Calculated properties

crystal; space group; case; theory; remark; result
Hg14BiSe9Te6; Cm; -; rev-vdW-DF2; -; calculated gap between filled and empty levels 0.000 eV
InAl5P3Sb3; P3m1; Cd_{In} center, 1 out of 4; mBEEF; doubtful: the moment doesn't fit the electron count, so bands are partly filled on this k-mesh; calculated gap between filled and empty levels 0.000 eV
Na2PdO3; C2/m; Li_{i}[0] center, supercell size: 36 atoms; r2SCAN+D3(BJ)-ATM; -; calculated gap between filled and empty levels 0.617 eV
Sn4Si4CGe7; Cm; Ga_{Sn} center (site 3 of 4), dopant: Ga, 12.5%; HSE06; -; calculated gap between filled and empty levels 0.000 eV
SbFeO2F2; C2/c; Hf_{Sb} center, 1 out of 6; vdW-DF2; -; calculated gap between filled and empty levels 0.000 eV
Cd4Zn2S5Te; P1; N_{S} center (site 5 of 5), 1 out of 10; HSE06; -; calculated gap between filled and empty levels 0.000 eV
Bi3Te2S; P-3m1; Ta_{Bi} center (next to 3 Bi), 1 out of 18; rVV10; -; calculated gap between filled and empty levels 0.000 eV
RbAuHgS2; P-1; N_{S} center, 1 out of 12; HISS; -; "calculated gap between filled and empty levels 1.717 eV; net spin moment of the cell 1 μB; largest spin moment on one atom 0.635 μB"
Ca2FeSbO6; P21/c; -; PBEsol; not the ground state; calculated gap between filled and empty levels 0.405 eV
kesterite-type copper zinc tin selenide; -; Li_{Cu} center (site 1 of 2), 1 out of 8; HSE06; -; calculated gap between filled and empty levels 1.018 eV
Sn5Se4; P21/c; -; HSE06; -; calculated gap between filled and empty levels 0.000 eV
CdZnSSe; P3m1; Cl_{S} center (next to 4 Cd), dopant: Cl, 25%; HSEsol; -; calculated gap between filled and empty levels 0.000 eV
Sn7Ge9; P1; -; HSE06; -; calculated gap between filled and empty levels 0.000 eV
Ga7AlP8; R3m; neutral P vacancy (site 1 of 8), 48-atom cell; HSE06; -; calculated gap between filled and empty levels 0.000 eV
LiNbO3-type zinc tin trioxide; -; Ru_{Sn} center, 1 out of 8; HSE06; -; "calculated gap between filled and empty levels 2.113 eV; net spin moment of the cell 2 μB; largest spin moment on one atom 1.620 μB"
CuGa3As2Te2; P-4m2; S_{As} center, 1 out of 8; r2SCAN; -; calculated gap between filled and empty levels 0.000 eV
BeGeSb2; I-42d; Si_{Ge} center, 1 out of 10; TM; -; calculated gap between filled and empty levels 0.092 eV
Al4PAsSb2; R3m; v_{Al}[0] center (next to 1 P and 3 Sb), supercell size: 32 atoms; LDA; -; calculated gap between filled and empty levels 0.000 eV
In4Ga3AlAs8; Pm; v_{In}[0] center (site 3 of 4), supercell size: 32 atoms; DSH; doubtful: the moment doesn't fit the electron count, so bands are partly filled on this k-mesh; "calculated gap between filled and empty levels 0.000 eV; net spin moment of the cell 2 μB; largest spin moment on one atom 0.379 μB"
Ag2FeSnS4; Fmm2; Bi substituting for Sn, 1 in 4; PBE0; doubtful; calculated gap between filled and empty levels 0.000 eV
Hg6ZnSe3Te4; Cm; -; HSE06; -; calculated gap between filled and empty levels 0.000 eV
zinc-blende mercuric selenide; -; Cr_{Hg} center, 1 out of 16; r2SCAN+rVV10; -; calculated gap between filled and empty levels 0.000 eV
magnesium tetraboride; Pnma; Au_{B} center (6-fold site), 1 out of 32; r2SCAN+rVV10; -; calculated gap between filled and empty levels 0.000 eV
Ge11Si; P-4m2; v_{Ge}[0] center (site 5 of 6), supercell size: 48 atoms; r2SCAN; -; calculated gap between filled and empty levels 0.000 eV